Simulation summary

ordered AgAuSn0.5Ge0.5O2 [P-1, triclinic], (2,2) superlattice
functional: r2SCAN meta-GGA
mean separation ⟨d⟩ between tin and its 2 closest neighbors: 2.130 Å